First-principles data

ScAlCTe (space group Pna21); r2SCAN; modulus of rigidity 32 GPa; Young's modulus E 84 GPa
Ag3Pb2Ge3As6 (space group I-43m); r2SCAN; modulus of rigidity 28 GPa; Young's modulus E 73 GPa
ZnAlSbSe (space group Pmn21); r²SCAN+rVV10; modulus of rigidity 30 GPa; Young's modulus E 78 GPa
NaCaCu2H6 (space group P4/mmm); r2SCAN; modulus of rigidity 48 GPa; Young's modulus E 119 GPa
Rb4Cu6O5 (space group P31m); r²SCAN+U; modulus of rigidity 8 GPa; Young's modulus E 20 GPa
Ni2(SeO3)F2 (space group Pnma); r²SCAN+U; modulus of rigidity 52 GPa; Young's modulus E 132 GPa
HgGe5Si2SbAs (space group P3m1); r2SCAN; modulus of rigidity 21 GPa; Young's modulus E 52 GPa
Ta2W3Si10 (space group C2/m); r2SCAN; modulus of rigidity 180 GPa; Young's modulus E 422 GPa
CsRu(CN)3 (space group Fm-3m); r²SCAN+rVV10; modulus of rigidity 31 GPa; Young's modulus E 85 GPa
SrIr2O4 (space group Pnma); r2SCAN; modulus of rigidity 79 GPa; Young's modulus E 209 GPa
Nb4CAs3 (space group P63/mmc); r2SCAN; modulus of rigidity 122 GPa; Young's modulus E 301 GPa
CsTaTe3 (space group P63/mmc); r²SCAN+rVV10; modulus of rigidity 12 GPa; Young's modulus E 30 GPa
Rh3IrO6 (space group R3); r2SCAN; modulus of rigidity 109 GPa; Young's modulus E 285 GPa
Nd2Zn6Ge3 (space group P-62m); r2SCAN; modulus of rigidity 58 GPa; Young's modulus E 142 GPa
BiAuP2S6 (space group R3); r2SCAN; modulus of rigidity 9 GPa; Young's modulus E 24 GPa
Li2SiN4S (space group I-4); r2SCAN; modulus of rigidity 97 GPa; Young's modulus E 234 GPa
HgAs4 (space group P212121); r2SCAN; modulus of rigidity 15 GPa; Young's modulus E 39 GPa
CuMg3O4 (space group I41/acd); r²SCAN+U+rVV10; modulus of rigidity 108 GPa; Young's modulus E 268 GPa
Hf2Ru4CdTe (space group I41/amd); PBEsol; modulus of rigidity 98 GPa; Young's modulus E 256 GPa
Cu3In9Se14 (space group P1); r2SCAN; modulus of rigidity 15 GPa; Young's modulus E 38 GPa
Na2Fe4CrV5O16 (space group C2221); r²SCAN+U; modulus of rigidity 71 GPa; Young's modulus E 189 GPa
MgS2 (space group Pnnm); r2SCAN; modulus of rigidity 36 GPa; Young's modulus E 91 GPa
Zr2CoCuSn2 (space group P-4m2); r2SCAN; modulus of rigidity 75 GPa; Young's modulus E 188 GPa
W3ReC4 (space group P-6m2); r2SCAN; modulus of rigidity 309 GPa; Young's modulus E 742 GPa
Sc7HfIr16Al8 (space group Fm-3m); r2SCAN; modulus of rigidity 99 GPa; Young's modulus E 258 GPa
Cs4Hf2OF12 (space group P1); r²SCAN+rVV10; modulus of rigidity 11 GPa; Young's modulus E 30 GPa
V2Mo3O14 (space group P3); r²SCAN+rVV10; modulus of rigidity 32 GPa; Young's modulus E 83 GPa
CaPdO3 (space group Cmcm); r²SCAN+rVV10; modulus of rigidity 85 GPa; Young's modulus E 218 GPa
NaBiSe2 (space group Fd-3m); r²SCAN+rVV10; modulus of rigidity 26 GPa; Young's modulus E 65 GPa
YSc3 (space group Cmcm); PBEsol; modulus of rigidity 27 GPa; Young's modulus E 69 GPa
Hg4ZnBr10 (space group R-3m); r²SCAN+rVV10; modulus of rigidity 6 GPa; Young's modulus E 17 GPa
MoO3 (space group P2/c); r²SCAN+U; modulus of rigidity 42 GPa; Young's modulus E 89 GPa